Simulation summary

orthorhombic HfMoO4 in No. 65 by r2SCAN+rVV10 => net spin moment 0.3 μB/atom
Cu2CdHg3Ga2Se8 in C2 by vdW-DF-C09 (remark: doubtful: it includes the strain energy of another functional's geometry) => CuHg2GaSe4–CuCd2GaSe4 mixing energy (I-42m endmembers as reference) 0.060 meV atom⁻¹